Calculated properties

r²SCAN predicts that tetragonal AgSbF$_4$ [P4/mmm] has a computed min. direct gap of 2.335 eV.

r²SCAN gives La2Mo4O15 [P21/c] (-0.5% biaxial strain in the (001) plane) a computed min. direct gap of 3.651 eV.

v2-sregTM predicts that monoclinic XeC$_2$O$_4$F$_2$ [C2/m] has a computed min. direct gap of 3.419 eV.

HSE06 gives kyanite (Al$_2$SiO$_5$) (-3.6% biaxial strain in the (100) plane) a computed min. direct gap of 8.284 eV. In experiments on unstrained Al2SiO5 (kyanite, P-1), the band gap is 9.4 eV (300 K, normal-incidence specular reflectance).